Within harmonic transition-state theory on RPBE//rev-vdW-DF2, the reaction Rh(MeCp)* + O* → Rh* + cyclo[C(CH3)(O)CHCHCHCH]* on Rh(100) (remark: a ligand is bound by another atom than usual; an adsorbate's ring lies on the surface, and has nearly left its metal; the saddle is only one stage's, and another may be higher; DFT didn't follow the whole path) is found to have a log10 of the forward rate constant in s⁻¹ at 200 °C, per site at unit coverages of -3.3, a log10 of the forward rate constant in s⁻¹ at 300 °C, per site at unit coverages of -0.5 and a log10 of the forward rate constant in s⁻¹ at 400 °C, per site at unit coverages of 1.4.

Within LAK on r2SCAN geometries, an H atom (of a hydroxyl; nearest O at 0.995 and 1.54 Å; its O has In at 2.11 Å (which has 5 O), In at 2.18 Å (5 O), In at 2.27 Å (6 O)) at interstitial H (charge -1; as a hydroxyl; nearest metals Ga at 2.3 Å, Ga at 2.6 Å, In at 2.6 Å, Ga at 2.7 Å and In at 2.7 Å) in amorphous In-Ga oxide (In:Ga = 1:1) (remark: such values missed their lab check, which had only other elements; a learned potential made the glass; metals trap two of the electrons, and in HSE06 such forms are almost never as stable as charge +1; includes a lasting rearrangement of the glass) is found to have a C_Q(²H) of 0.189 MHz and an asymmetry ηQ of the quadrupole coupling tensor of 0.07.

A surface Hf atom (bonded to 6 O, and to O of the adsorbate; 1.1 Å below the adsorbate-free surface's top heavy atom) beside intact adsorbed SiMe3(OMe) on HfO2(-111) (monoclinic, clean surface) (coverage 0.76 per nm²) was studied in PBEsol ΔSCF on r2SCAN+rVV10 geometries (remark: its lab check passed, but had no case like this; less sure for a transition metal in a compound), where its ΔBE(Hf 4f7/2) vs. the substrate peak equals 0.31 eV.

the aqueous cleavage of the Si-Si bond of Si(SiH3)(OH)2-SiH3 (a cluster model of silicon) by HF (2 further explicit waters, etchant at 1 mol/L, associative path) was studied in ωB97M-V/SMD//B3LYP-D4 (remark: this method missed its lab check), where its G(reactant complex) − G(separated reactants) at 25 °C equals 19.4 kJ/mol, its free energy of TS1 with respect to the isolated reactants at 25 °C (Si–F formation with 2 H transfers) equals 57.9 kJ/mol, its G(adduct intermediate) − G(separated reactants) at 25 °C equals 54.6 kJ/mol, its Gibbs free energy of TS2 (Si–Si cleavage with 2 H transfers) relative to the separated reactants at 25 °C equals 78.7 kJ/mol and its ΔG of the product complex vs. separated reactants (25 °C) equals -118.6 kJ/mol.